Task: estimate the r2SCAN result for a Zn atom (bonded to 4 O; 3.84 Å from the defect) at an O vacancy with one H 2.8 Å away (charge -1; as H on metal; the missing O was bonded to 3 In; the metals nearest to the vacant site are In at 1.4 Å, Zn at 2.0 Å, Zn at 2.4 Å, In at 2.5 Å and Zn at 3.2 Å) in amorphous indium zinc oxide with an atomic In:Zn ratio of 2:1 (remark: such values missed their lab check; a learned potential made the glass; the structure isn't a minimum in HSE06; it may ionize in a larger cell; metals trap two of the electrons, and in HSE06 such forms are almost never as stable as charge +1).
Answer: C_Q(⁶⁷Zn) 17.8 MHz and EFG tensor asymmetry 0.62

Q: What does HSE06 on r²SCAN geometries give for a Zn atom (bonded to 4 O; 3.76 Å from the defect) at an O vacancy holding one H (charge -1; as H on metal; the missing O was bonded to 3 In and 1 Zn; nearest metals In at 2.0 Å, In at 2.0 Å, Zn at 2.3 Å, In at 2.5 Å and In at 3.7 Å) in a-InGaZnO (In:Ga:Zn = 5:1:3) (remark: such values missed their lab check; a learned potential made the glass; it may ionize in a larger cell; metals trap two of the electrons, and in HSE06 such forms are almost never as stable as charge +1)?
A: The C_Q(⁶⁷Zn) is 18.9 MHz.

Task: estimate the HSE06 on r²SCAN geometries result for a Zn atom (bonded to 4 O; 3.78 Å from the defect) at an O vacancy holding one H (charge -1; as H on metal; the missing O was bonded to 2 In and 1 Ga; nearest metals Ga at 1.6 Å, In at 1.6 Å, In at 2.8 Å, Ga at 3.2 Å and Zn at 3.5 Å) in a-InGaZnO (In:Ga:Zn = 2:1:2) (remark: such values missed their lab check; a learned potential made the glass; it may ionize in a larger cell; metals trap two of the electrons, and in HSE06 such forms are almost never as stable as charge +1).
Answer: C_Q(⁶⁷Zn) -20.2 MHz

Task: estimate the LAK on r²SCAN geometries result for a Zn atom (bonded to 4 O at 1.93 to 2.02 Å) in amorphous gallium zinc oxide with an atomic Ga:Zn ratio of 1:5 (sample 7, generated by quenching, no defect introduced) (remark: such values missed their lab check; a learned potential made the glass; the sign means little, as η is near 1).
Answer: C_Q(⁶⁷Zn) 17.2 MHz

Task: estimate the r2SCAN result for a Zn atom (bonded to 5 O; to 3 O without the defect; 3.83 Å from the defect) at an O vacancy (charge 0; the missing O was bonded to 2 In and 1 Ga; nearest metals Ga at 1.5 Å, In at 1.7 Å, In at 2.2 Å, Ga at 3.3 Å and Ga at 3.5 Å) in a-InGaZnO (In:Ga:Zn = 1:1:2) (remark: such values missed their lab check; a learned potential made the glass).
Answer: C_Q(⁶⁷Zn) 25.9 MHz and EFG tensor asymmetry 0.78

Task: estimate the LAK on r²SCAN geometries result for a Zn atom (bonded to 5 O; 3.40 Å from the defect) at an O vacancy holding one H (charge -1; as H on metal; the missing O was bonded to 1 Ga and 2 Zn; nearest metals Ga at 1.6 Å, Zn at 1.7 Å, Zn at 2.3 Å, Zn at 3.1 Å and Zn at 3.2 Å) in a-InGaZnO (In:Ga:Zn = 1:1:4) (remark: such values missed their lab check; a learned potential made the glass; metals trap two of the electrons, and in HSE06 such forms are almost never as stable as charge +1).
Answer: C_Q(⁶⁷Zn) -20.3 MHz

Q: What does r²SCAN with semicore states give for a Zn atom (bonded to 4 O at 1.96 to 2.03 Å) in amorphous Ga-Zn oxide (Ga:Zn = 1:1) (defect-free, quenched sample 3) (remark: such values missed their lab check; a learned potential made the glass)?
A: The C_Q(⁶⁷Zn) is -14.6 MHz.

Q: What does LAK on r²SCAN geometries give for a Zn atom (bonded to 4 O at 1.90 to 2.02 Å) in a-InGaZnO (In:Ga:Zn = 1:2:1) (sample 5, generated by quenching, no defect introduced) (remark: such values missed their lab check; a learned potential made the glass)?
A: The C_Q(⁶⁷Zn) is 17.4 MHz.

Q: What does LAK on r²SCAN geometries give for a Zn atom (bonded to 5 O at 1.95 to 2.26 Å) in amorphous Ga-Zn oxide (Ga:Zn = 1:2) (defect-free, quenched sample 4) (remark: such values missed their lab check; a learned potential made the glass)?
A: The C_Q(⁶⁷Zn) is 22.4 MHz.

Q: What does LAK on r²SCAN geometries give for a Zn atom (bonded to 4 O at 1.88 to 2.12 Å) in amorphous indium zinc oxide with an atomic In:Zn ratio of 1:5 (sample 3, generated by quenching, no defect introduced) (remark: such values missed their lab check; a learned potential made the glass)?
A: The C_Q(⁶⁷Zn) is 39.6 MHz.

Q: What does r2SCAN give for a Zn atom (bonded to 4 O; 2.25 Å from the defect) at two interstitial H from a split H2 (charge 0; as one H on metal and a hydroxyl; the metals nearest to either H are Zn at 1.7 Å, Zn at 1.8 Å, Zn at 2.2 Å, In at 2.6 Å and In at 2.8 Å) in amorphous In-Ga-Zn oxide (In:Ga:Zn = 2:1:3) (remark: such values missed their lab check; a learned potential made the glass)?
A: The C_Q(⁶⁷Zn) is 14.5 MHz and the EFG tensor asymmetry is 0.46.

Q: What does r²SCAN with semicore states give for a Zn atom (bonded to 4 O at 1.94 to 2.10 Å) in amorphous In-Ga-Zn oxide (In:Ga:Zn = 1:4:1) (defect-free, quenched sample 8) (remark: such values missed their lab check; a learned potential made the glass)?
A: The C_Q(⁶⁷Zn) is 22.2 MHz.